cubic ordered InAs0.25P0.75 (P-43m), silver in an interstitial position, chemically ordered alloy by HSE06 → nearest-neighbor Ag-P distance (charge state +1) 2.61 Å